Relaxed structures from a DFT study of interstitial Zn at the As core of the Lomer edge dislocation in GaAs (F-43m)

They can include metastable forms and reference structures, such as a clean host or a free molecule. Learned potentials proposed many of the starting structures, and made any amorphous part.

The defect in the dipole's cell (As280Ga280Zn, charge -2), relaxed in r2SCAN:
561
Lattice="19.9079 -20.1493 -2.0116 19.9108 20.1493 1.9971 0 0 16.0337" pbc="T T T"
Ga 20.027 -17.987 -0.019
As 18.153 -16.489 -0.016
As 22.106 -16.548 -0.015
Ga 24.453 -12.265 -0.013
Ga 16.553 -12.163 -0.006
Ga 20.459 -12.246 -0.011
Ga 12.63 -12.025 0.001
As 26.52 -10.857 -0.014
As 18.535 -10.768 -0.008
As 22.463 -10.806 -0.013
As 10.615 -10.713 -0.002
As 14.634 -10.712 -0.005
Ga 8.637 -6.702 -0.005
Ga 12.593 -6.702 -0.007
Ga 16.487 -6.59 -0.01
Ga 20.352 -6.491 -0.016
Ga 24.375 -6.464 -0.021
Ga 28.56 -6.289 -0.027
Ga 32.489 -6.289 -0.028
As 10.614 -5.382 -0.006
As 6.735 -5.247 -0.007
As 14.495 -5.247 -0.009
As 18.334 -5.055 -0.011
As 22.29 -5.04 -0.016
As 26.339 -4.983 -0.015
As 34.711 -4.983 -0.017
Ga 9.4 -1.252 -0.007
Ga 11.83 -1.252 -0.007
Ga 5.58 -0.829 -0.005
Ga 15.649 -0.828 -0.009
Ga 1.586 -0.743 -0.004
Ga 19.645 -0.743 -0.01
Ga 23.667 -0.693 -0.006
Ga 37.384 -0.692 -0.012
Ga 27.709 -0.625 0.006
Ga 33.341 -0.623 0.003
As 30.524 -4.735 0.193
As 19.747 -19.386 1.996
Ga 18.331 -15.086 1.997
Ga 22.296 -15.127 1.994
As 20.361 -13.664 1.995
As 24.375 -13.719 1.992
As 16.488 -13.539 1.998
Ga 10.615 -9.368 2
Ga 14.622 -9.365 1.998
Ga 18.529 -9.376 1.996
Ga 22.459 -9.361 1.992
Ga 26.516 -9.356 1.988
Ga 30.525 -9.349 1.994
As 8.61 -8.045 2
As 12.62 -8.044 1.998
As 16.569 -7.957 1.997
As 20.462 -7.909 1.993
As 24.457 -7.919 1.99
As 28.512 -7.829 1.973
Ga 10.615 -4.048 1.998
Ga 6.858 -3.887 1.997
Ga 14.373 -3.887 1.995
Ga 18.114 -3.642 1.991
Ga 22.043 -3.61 1.982
Ga 26.084 -3.509 1.965
Ga 34.966 -3.509 1.963
As 8.796 -2.528 1.996
As 12.435 -2.53 1.996
As 5.155 -2.22 2.002
As 16.075 -2.22 1.997
As 19.975 -2.148 1.997
As 23.923 -2.113 1.999
As 37.126 -2.113 1.993
As 27.953 -1.962 2.029
As 33.097 -1.961 2.027
Ga 8.212 1.917 1.996
Ga 13.019 1.917 1.994
Ga 4.108 2.108 1.996
Ga 17.124 2.108 1.99
Ga 21.114 2.162 1.984
Ga 25.031 2.233 1.986
Ga 36.022 2.234 1.981
Ga 28.731 2.61 2.018
Ga 32.322 2.61 2.02
As 10.616 3.129 1.995
As 6.28 3.482 1.997
As 14.952 3.482 1.994
As 19.034 3.602 1.991
As 22.988 3.659 1.988
As 26.729 3.914 1.979
As 34.323 3.915 1.977
As 30.526 4.158 2.039
Ga 8.611 7.752 1.997
Ga 12.622 7.752 1.995
Ga 16.688 7.884 1.995
Ga 20.683 7.902 1.993
Ga 24.588 7.986 1.996
Ga 28.511 8.124 1.999
As 10.616 9.283 1.998
As 14.62 9.292 1.996
As 18.677 9.342 1.994
As 22.605 9.381 1.994
As 26.507 9.437 1.995
Ga 24.655 13.559 1.991
Ga 16.767 13.685 1.988
Ga 20.789 13.658 1.989
As 18.851 15.11 1.989
As 22.807 15.094 1.992
Ga 30.527 -2.542 2.856
Zn 30.523 -0.342 3.888
Ga 20.022 -17.988 4.01
As 18.15 -16.489 4.011
As 22.103 -16.549 4.002
Ga 24.452 -12.263 3.997
Ga 16.552 -12.163 4.002
Ga 20.458 -12.246 4.001
Ga 12.63 -12.025 4
As 26.521 -10.855 3.992
As 18.535 -10.768 4.001
As 22.463 -10.805 3.998
As 10.615 -10.713 4.003
As 14.633 -10.711 4.002
Ga 8.637 -6.702 4.004
Ga 12.593 -6.701 4.003
Ga 16.486 -6.589 4.002
Ga 20.351 -6.487 3.999
Ga 24.363 -6.461 3.996
Ga 28.459 -6.317 3.973
Ga 32.591 -6.318 3.972
As 10.614 -5.381 4.003
As 6.736 -5.246 4.004
As 14.494 -5.246 4.002
As 18.332 -5.052 3.999
As 22.286 -5.031 3.995
As 26.31 -4.953 3.984
As 34.739 -4.954 3.981
As 30.525 -4.795 3.984
Ga 9.404 -1.262 4.003
Ga 11.826 -1.262 4.003
Ga 5.619 -0.831 4.005
Ga 15.611 -0.831 4.001
Ga 1.681 -0.75 4.006
Ga 19.55 -0.75 4
Ga 23.441 -0.719 3.999
Ga 37.608 -0.718 3.993
Ga 27.284 -0.553 3.956
Ga 33.765 -0.553 3.954
As 7.793 0.534 4.004
As 13.437 0.534 4.001
As 3.774 0.705 4.006
As 17.457 0.705 4
As 21.392 0.764 3.999
As 25.221 0.839 4.008
As 35.829 0.84 4.002
As 28.778 1.27 4.007
As 32.268 1.269 4.008
Ga 10.616 4.657 4.002
Ga 6.429 4.927 4.003
Ga 14.804 4.927 4
Ga 18.845 5.022 4
Ga 22.81 5.062 4.001
Ga 26.661 5.265 3.998
Ga 34.391 5.266 3.996
Ga 30.526 5.513 3.998
As 8.593 6.242 4.002
As 12.639 6.242 4
As 16.765 6.43 4
As 20.78 6.485 4
As 24.652 6.61 3.999
As 28.515 6.785 3.999
As 32.536 6.785 3.998
Ga 14.626 10.793 3.998
Ga 18.682 10.787 3.999
Ga 22.611 10.774 3.998
Ga 26.519 10.784 3.999
As 16.684 12.229 3.998
As 20.679 12.24 3.998
As 24.572 12.192 3.997
As 12.629 12.321 3.984
Ga 19.098 16.539 3.988
Ga 23.027 16.507 3.995
As 21.166 18.001 4
As 28.106 -1.965 5.936
As 32.945 -1.965 5.936
As 19.594 -19.4 6.002
Ga 18.33 -15.087 6.014
Ga 22.292 -15.128 6.007
As 20.359 -13.663 6.009
As 24.372 -13.719 6.002
As 16.498 -13.527 6.015
Ga 10.615 -9.368 6.006
Ga 14.62 -9.365 6.006
Ga 18.527 -9.377 6.006
Ga 22.457 -9.363 6.003
Ga 26.509 -9.362 5.996
Ga 30.525 -9.356 5.991
As 8.61 -8.045 6.009
As 12.619 -8.044 6.007
As 16.568 -7.958 6.007
As 20.46 -7.91 6.005
As 24.455 -7.92 6.001
As 28.51 -7.83 5.984
Ga 10.615 -4.048 6.008
Ga 6.854 -3.887 6.011
Ga 14.377 -3.887 6.009
Ga 18.129 -3.642 6.007
Ga 22.082 -3.61 6.007
Ga 26.174 -3.507 5.997
Ga 34.877 -3.508 5.995
Ga 30.527 -3.332 5.993
As 8.793 -2.529 6.009
As 12.437 -2.53 6.01
As 5.146 -2.223 6.007
As 16.084 -2.222 6.003
As 19.999 -2.151 5.999
As 23.98 -2.115 5.991
As 37.07 -2.113 5.986
Ga 8.21 1.916 6.011
Ga 13.021 1.916 6.008
Ga 4.106 2.107 6.015
Ga 17.126 2.108 6.009
Ga 21.118 2.161 6.014
Ga 25.034 2.233 6.02
Ga 36.017 2.234 6.014
Ga 28.729 2.616 5.988
Ga 32.322 2.616 5.987
As 10.616 3.127 6.009
As 6.278 3.482 6.01
As 14.953 3.481 6.007
As 19.037 3.601 6.009
As 22.99 3.659 6.015
As 26.727 3.919 6.022
As 34.324 3.919 6.019
As 30.525 4.162 5.961
Ga 8.609 7.75 6.007
Ga 12.624 7.75 6.006
Ga 16.689 7.885 6.005
Ga 20.683 7.903 6.006
Ga 24.588 7.986 6.003
Ga 28.511 8.124 5.999
As 10.616 9.278 6.003
As 14.62 9.294 6.002
As 18.678 9.343 6.005
As 22.606 9.382 6.003
As 26.507 9.437 6.003
Ga 24.655 13.56 6.003
Ga 16.778 13.687 6.004
Ga 20.79 13.662 6.004
As 18.855 15.118 6
As 22.809 15.097 6.002
Ga 19.973 -18.002 8.008
As 22.068 -16.56 8.006
As 18.094 -16.513 8.008
Ga 24.449 -12.266 8.005
Ga 16.551 -12.157 8.017
Ga 20.456 -12.245 8.011
Ga 12.623 -12.029 8.002
As 26.519 -10.858 8.001
As 18.535 -10.765 8.014
As 22.462 -10.805 8.008
As 10.615 -10.71 8.011
As 14.627 -10.714 8.008
Ga 8.637 -6.703 8.014
Ga 12.592 -6.703 8.012
Ga 16.487 -6.591 8.014
Ga 20.354 -6.488 8.01
Ga 24.368 -6.463 8.007
Ga 28.466 -6.343 7.997
Ga 32.584 -6.343 7.996
As 10.614 -5.382 8.013
As 6.735 -5.248 8.015
As 14.495 -5.248 8.013
As 18.335 -5.055 8.011
As 22.294 -5.035 8.011
As 26.332 -4.964 8.001
As 34.717 -4.965 8
As 30.525 -4.811 8.023
Ga 9.4 -1.252 8.012
Ga 11.831 -1.252 8.012
Ga 5.573 -0.83 8.013
Ga 15.656 -0.83 8.008
Ga 1.572 -0.746 8.012
Ga 19.659 -0.746 8.006
Ga 23.691 -0.699 7.999
Ga 37.359 -0.699 7.994
Ga 27.776 -0.638 7.983
Ga 33.274 -0.637 7.982
As 7.766 0.529 8.012
As 13.464 0.529 8.009
As 3.708 0.696 8.013
As 17.523 0.697 8.007
As 21.545 0.749 8.006
As 25.578 0.823 8.002
As 35.473 0.824 7.997
As 29.276 1.309 8.004
As 31.774 1.31 8.003
Ga 10.616 4.656 8.013
Ga 6.425 4.926 8.014
Ga 14.807 4.925 8.011
Ga 18.848 5.021 8.013
Ga 22.81 5.062 8.018
Ga 26.65 5.287 8.011
Ga 34.401 5.288 8.009
Ga 30.526 5.488 7.958
As 8.591 6.24 8.011
As 12.641 6.24 8.01
As 16.768 6.429 8.01
As 20.781 6.486 8.014
As 24.642 6.622 8.016
As 28.524 6.781 7.997
As 32.527 6.781 7.995
Ga 14.632 10.787 8.006
Ga 18.684 10.786 8.01
Ga 22.614 10.773 8.009
Ga 26.52 10.784 8.007
As 16.686 12.228 8.009
As 20.68 12.239 8.009
As 24.573 12.192 8.008
As 12.632 12.319 7.994
Ga 19.059 16.54 8.012
Ga 23.012 16.507 8.01
As 21.142 17.998 8.003
As 19.578 -19.403 10.012
Ga 18.311 -15.098 10.009
Ga 22.28 -15.135 10.008
As 20.345 -13.672 10.009
As 24.364 -13.725 10.007
As 16.476 -13.542 10.015
Ga 10.615 -9.371 10.018
Ga 14.615 -9.371 10.017
Ga 18.531 -9.371 10.015
Ga 22.46 -9.361 10.011
Ga 26.508 -9.368 10.006
Ga 30.525 -9.368 10.003
As 8.611 -8.046 10.019
As 12.618 -8.046 10.017
As 16.564 -7.962 10.016
As 20.464 -7.907 10.014
As 24.46 -7.92 10.011
As 28.511 -7.844 10.003
Ga 10.615 -4.046 10.016
Ga 6.849 -3.882 10.017
Ga 14.382 -3.882 10.016
Ga 18.148 -3.637 10.013
Ga 22.117 -3.597 10.011
Ga 26.212 -3.517 10.012
Ga 34.838 -3.518 10.01
Ga 30.525 -3.345 10.035
As 8.792 -2.527 10.016
As 12.438 -2.528 10.016
As 5.133 -2.224 10.017
As 16.097 -2.223 10.012
As 20.028 -2.152 10.011
As 24.039 -2.115 10.008
As 37.011 -2.115 10.003
As 28.206 -2.018 10.009
As 32.844 -2.018 10.007
Ga 8.196 1.912 10.016
Ga 13.035 1.912 10.013
Ga 4.076 2.101 10.018
Ga 17.156 2.101 10.012
Ga 21.167 2.147 10.012
Ga 25.108 2.195 10.013
Ga 35.943 2.196 10.008
Ga 28.794 2.646 10.009
Ga 32.257 2.646 10.008
As 10.615 3.121 10.014
As 6.259 3.475 10.015
As 14.972 3.475 10.013
As 19.071 3.589 10.012
As 23.046 3.635 10.012
As 26.767 3.906 10.011
As 34.284 3.907 10.008
As 30.526 4.247 10.005
Ga 8.608 7.748 10.013
Ga 12.625 7.748 10.012
Ga 16.691 7.883 10.013
Ga 20.685 7.904 10.016
Ga 24.589 7.991 10.018
Ga 28.518 8.12 10.001
As 10.616 9.279 10.008
As 14.621 9.291 10.01
As 18.678 9.343 10.015
As 22.606 9.385 10.016
As 26.513 9.434 10.009
Ga 24.655 13.558 10.014
Ga 16.774 13.685 10.015
Ga 20.786 13.661 10.015
As 18.846 15.114 10.016
As 22.805 15.094 10.014
Ga 19.981 -17.999 12.013
As 22.074 -16.557 12.012
As 18.105 -16.505 12.012
Ga 24.45 -12.268 12.009
Ga 16.551 -12.16 12.014
Ga 20.455 -12.248 12.01
Ga 12.623 -12.03 12.035
As 26.519 -10.861 12.009
As 18.534 -10.768 12.013
As 22.461 -10.81 12.01
As 10.615 -10.712 12.025
As 14.628 -10.716 12.023
Ga 8.636 -6.702 12.022
Ga 12.594 -6.701 12.02
Ga 16.49 -6.587 12.017
Ga 20.362 -6.481 12.016
Ga 24.377 -6.459 12.015
Ga 28.473 -6.357 12.018
Ga 32.577 -6.357 12.017
As 10.614 -5.381 12.02
As 6.734 -5.245 12.021
As 14.496 -5.246 12.019
As 18.341 -5.052 12.016
As 22.305 -5.028 12.016
As 26.347 -4.964 12.019
As 34.703 -4.964 12.017
As 30.525 -4.833 12.036
Ga 9.399 -1.25 12.019
Ga 11.832 -1.25 12.02
Ga 5.566 -0.829 12.021
Ga 15.663 -0.829 12.017
Ga 1.559 -0.746 12.023
Ga 19.672 -0.745 12.016
Ga 23.711 -0.701 12.018
Ga 37.339 -0.701 12.013
Ga 27.809 -0.644 12.037
Ga 33.241 -0.644 12.035
As 7.761 0.528 12.02
As 13.468 0.528 12.017
As 3.698 0.695 12.022
As 17.532 0.695 12.015
As 21.561 0.746 12.015
As 25.602 0.814 12.02
As 35.449 0.816 12.014
As 29.28 1.32 12.025
As 31.771 1.321 12.024
Ga 10.616 4.653 12.016
Ga 6.419 4.923 12.018
Ga 14.813 4.922 12.015
Ga 18.861 5.014 12.014
Ga 22.83 5.051 12.012
Ga 26.679 5.27 12.019
Ga 34.372 5.271 12.016
Ga 30.526 5.534 12.021
As 8.589 6.236 12.016
As 12.643 6.236 12.015
As 16.776 6.423 12.015
As 20.796 6.476 12.014
As 24.664 6.607 12.016
As 28.518 6.801 12.017
As 32.533 6.802 12.015
Ga 14.633 10.78 12.016
Ga 18.682 10.787 12.018
Ga 22.61 10.778 12.017
Ga 26.526 10.777 12.017
As 16.682 12.229 12.019
As 20.676 12.242 12.019
As 24.576 12.187 12.017
As 12.631 12.305 12.013
Ga 22.993 16.512 12.016
Ga 19.024 16.552 12.017
As 21.113 17.997 12.014
As 19.611 -19.395 14.019
Ga 18.332 -15.086 14.013
Ga 22.295 -15.128 14.013
As 20.361 -13.664 14.015
As 24.374 -13.719 14.014
As 16.498 -13.529 14.017
Ga 10.615 -9.369 14.028
Ga 14.621 -9.366 14.024
Ga 18.528 -9.379 14.018
Ga 22.458 -9.365 14.013
Ga 26.513 -9.366 14.014
Ga 30.524 -9.36 14.01
As 8.61 -8.046 14.026
As 12.619 -8.045 14.024
As 16.569 -7.959 14.02
As 20.461 -7.913 14.015
As 24.457 -7.927 14.012
As 28.509 -7.845 14.025
Ga 10.615 -4.046 14.024
Ga 6.85 -3.882 14.024
Ga 14.381 -3.882 14.022
Ga 18.144 -3.637 14.02
Ga 22.11 -3.597 14.022
Ga 26.205 -3.513 14.034
Ga 34.845 -3.513 14.032
As 8.793 -2.526 14.023
As 12.438 -2.528 14.023
As 5.135 -2.223 14.026
As 16.095 -2.222 14.021
As 20.023 -2.151 14.022
As 24.028 -2.114 14.025
As 37.021 -2.114 14.02
As 28.202 -2.031 14.046
As 32.848 -2.031 14.044
Ga 8.198 1.914 14.023
Ga 13.033 1.914 14.02
Ga 4.081 2.103 14.024
Ga 17.151 2.103 14.017
Ga 21.159 2.15 14.016
Ga 25.091 2.209 14.016
Ga 35.961 2.21 14.011
Ga 28.795 2.64 14.047
Ga 32.257 2.641 14.046
As 10.616 3.123 14.02
As 6.262 3.478 14.023
As 14.969 3.477 14.02
As 19.066 3.591 14.019
As 23.035 3.644 14.016
As 26.767 3.903 14.024
As 34.284 3.904 14.022
As 30.526 4.243 14.034
Ga 8.608 7.746 14.019
Ga 12.624 7.746 14.017
Ga 16.691 7.881 14.016
Ga 20.686 7.9 14.015
Ga 24.589 7.989 14.015
Ga 28.518 8.119 14.034
As 10.616 9.273 14.019
As 14.621 9.288 14.019
As 18.679 9.339 14.017
As 22.606 9.381 14.015
As 26.513 9.432 14.023
Ga 24.652 13.562 14.018
Ga 16.765 13.69 14.023
Ga 20.779 13.668 14.021
As 18.836 15.122 14.022
As 22.8 15.097 14.019
Ga 30.526 -3.451 14.127
As 7.77 0.531 16.028
As 13.46 0.531 16.025
As 3.717 0.7 16.03
As 17.514 0.7 16.023
As 21.528 0.754 16.023
As 25.543 0.842 16.021
As 35.508 0.844 16.016
As 29.272 1.288 16.043
As 31.78 1.29 16.042
Ga 10.616 4.657 16.022
Ga 6.427 4.927 16.025
Ga 14.805 4.926 16.022
Ga 18.846 5.021 16.019
Ga 22.809 5.062 16.017
Ga 26.65 5.284 16.023
Ga 34.402 5.285 16.02
As 8.592 6.241 16.025
As 12.64 6.241 16.024
As 16.766 6.429 16.022
As 20.78 6.484 16.019
As 24.642 6.62 16.018
As 28.523 6.779 16.038
As 32.528 6.78 16.036
Ga 14.628 10.783 16.023
Ga 18.683 10.783 16.021
Ga 22.613 10.771 16.021
Ga 26.52 10.783 16.024
As 16.684 12.222 16.021
As 20.679 12.236 16.02
As 24.572 12.19 16.021
As 12.632 12.304 16.036
Ga 22.998 16.512 16.024
Ga 19.031 16.553 16.028
As 21.119 17.998 16.025
Ga 30.526 5.488 16.078
